Calculated properties

formula, space group, method, result
Sr2Mg12Au7, P-6, r²SCAN, N_4d(E_F) of Sr in states/(eV·Sr atom) 0.84; N_5d(E_F) of Au in states/(eV·Au atom) 0.044
SnCo3Mg2, R-3m, r²SCAN, interband ε_2 at 3 eV 11; interband ε_2 at 5 eV 8.6